Calculated properties

Calculations on an O vacancy holding one H (charge 0; as H on metal; the missing O was bonded to 1 In and 2 Zn; nearest metals Zn at 1.8 Å, Zn at 1.8 Å, In at 2.6 Å, Ga at 3.3 Å and Ga at 3.7 Å) in amorphous In-Ga-Zn oxide (In:Ga:Zn = 1:2:1) with LAK on r2SCAN geometries (remark: not checked against measurements; a learned potential made the glass; this form is never the stable one in HSE06) yield a standard deviation of the whole ESR pattern from In, Ga and H hyperfine splittings of 883.3 mT, a standard deviation of the whole ESR pattern from In, Ga and H hyperfine splittings (without the nucleus that adds most) of 6.0 mT and a participation ratio of the spin (as a share of a cell of about 170 atoms) of 0.026. Calculations on the reaction EtOH → OEt* + H* (by O-H scission, opening one of the surface's Si-O bonds; EtOH = ethanol) on methylated a-SiO2 slab modeling SiOCH, bearing 2.8 Si-CH3 groups and 1.4 OH groups per nm² (1.45 nm² cell) with ωB97M-V//r2SCAN+rVV10 with a CCSD(T) cluster correction (remark: not checked against measurements; one patch of a glass that a learned potential made; the slab may have a lower form) yield a reaction energy (from the separated reactants to the adsorbed products) of -0.86 eV. Calculations on a rutile TiO2 supercell (8 formula units) containing 1 oxygen vacancy and 2 Al substituting for Ti (lowest arrangement found, (101) film at -1% biaxial strain, space group P1, the ideal rutile cell's axes) with PBEsol on r2SCAN+rVV10 geometries (remark: not checked against measurements) yield a mean Born effective charge of Al along a of 3.45 e, a mean Born effective charge of Al along b of 3.43 e, a mean Born effective charge of Al along c of 3.49 e, a mean Born effective charge of Ti along a of 5.29 e, a mean Born effective charge of Ti along b of 5.26 e and a mean Born effective charge of Ti along c of 6.39 e. With DFT-LDA, we obtain for bilayer ZrSe2 with parallel AbC AbC stacking (sites lettered from the bottom, anions in capitals) (remark: not checked against measurements; rough, as the gap is nearly or fully closed) a valence band maximum relative to the vacuum above of -5.629 eV and a conduction band minimum relative to the vacuum above of -5.489 eV. Calculations on an O atom (bonded to 1 In, 1 Ga and 1 Zn; 3.31 Å from the defect) at an O vacancy (charge +2; the missing O was bonded to 3 In and 1 Ga; nearest metals Ga at 1.6 Å, In at 2.1 Å, In at 2.5 Å, In at 2.8 Å and In at 3.3 Å) in amorphous multicomponent oxide with In, Ga and Zn cations in a mole ratio of 4:1:1 with LAK on r2SCAN geometries (remark: such values missed their lab check; a learned potential made the glass) yield a quadrupole coupling C_Q of ¹⁷O of 3.51 MHz. With HSE06 + one-dimensional multiphonon theory, we obtain for rhenium on the hafnium site in monoclinic hafnium oxide in P21/c (net spin 3 μB at charge 0 and 2 μB at charge -1) (remark: such values missed their lab check badly, and real capture can be far faster) a direct multiphonon capture cross-section at 300 K (electron capture at charge 0) of 3.3e-15 cm², a direct multiphonon capture cross-section at 150 K (electron capture at charge 0) of 4.4e-15 cm², a direct multiphonon capture cross-section at 450 K (electron capture at charge 0) of 2.8e-15 cm², a direct multiphonon capture coefficient at 300 K (electron capture at charge 0) of 3.1e-08 cm³/s and an activation energy of the capture cross-section near 300 K (electron capture at charge 0) of -0.01 eV. With DD-r2SCAN, we obtain for manganese on the lanthanum site in A-lanthanum oxide (net spin 3 μB at charge +1 and 4 μB at charge 0, in a metastable form at charge 0) (remark: one charge is never the lowest (negative U); such barriers missed their lab check, and real ones can be far lower) a Marcus capture barrier (electron capture at charge +1) of 0.94 eV. With r2SCAN+rVV10, we obtain for P21/c Hf0.5Zr0.5O2 with 6.25% of the cations replaced by Ge (clamped to the polar phase's (111) plane at -2% biaxial strain, in its own lowest orientation, one quasi-random Hf15Zr15Ge2O64 cell) (remark: not checked against measurements; the monoclinic phase is strongly distorted) a mean static permittivity (at fixed strain) of 20.9, a static permittivity normal to the film (at fixed strain, with its long axis at about 55° to the film's normal, its twofold axis at about 55° to the film's normal and the normal within its acute angle) of 19.6, a mean optical permittivity of 4.69, a lowest principal static permittivity (at fixed strain) of 15.6, a middle principal static permittivity (at fixed strain) of 20.8 and a highest principal static permittivity (at fixed strain) of 26.3. With scalar-relativistic CCSD(T), we obtain for a pair of neutral C and Os atoms in vacuum (lowest electronic state found, head-on collision, by centre-of-mass energy) (remark: not checked against measurements) a distance of closest approach (at 1000 eV) of 0.4424 Å and a distance of closest approach (at 3000 eV) of 0.2949 Å. Calculations on a vacuum-separated ZrO2 (112) slab containing 10 cation planes and constructed from the tetragonal structure (space group P42/nmc) (indexed on a 3.6 × 3.6 × 5.2 Å cell, bare) with r2SCAN+rVV10 (remark: not checked against measurements) yield a spacing between cation layers 1 and 2 (counted from the surface, mean of both faces) of 1.524 Å, a spacing between cation layers 2 and 3 (counted from the surface, mean of both faces) of 1.997 Å, a spacing between cation layers 3 and 4 (counted from the surface, mean of both faces) of 1.790 Å, a spacing between cation layers 4 and 5 (counted from the surface, mean of both faces) of 1.823 Å and a spacing between cation layers 5 and 6 (counted from the surface, mean of both faces) of 1.821 Å. With HSE06 (relaxed in HSE06), we obtain for nitrogen incorporated in place of oxygen in an amorphous In-Zn-O network (In-to-Zn ratio of 2 to 1) (at an O site originally bonded to In at 2.05 Å, In at 2.10 Å, In at 2.20 Å, In at 2.34 Å) (remark: a learned potential made the glass; not checked against measurements, and a related check on crystals missed; one site in one model) a reaction energy of filling the O vacancy (negative if favourable) (from ½N2, charge 0 when empty and -1 when filled, Fermi level at the conduction band minimum) of 2.31 eV and a reaction energy of filling the O vacancy (negative if favourable) (from ½N2, charge +2 when empty and -1 when filled, Fermi level at the conduction band minimum) of 3.87 eV. With optB88-vdW//rev-vdW-DF2, we obtain for the reaction CH2CH* + O* → CH2C* + OH* on Mo(111) (remark: the same calculation in rev-vdW-DF2 missed its lab check) an activation barrier from the separately adsorbed reactants of 0.94 eV.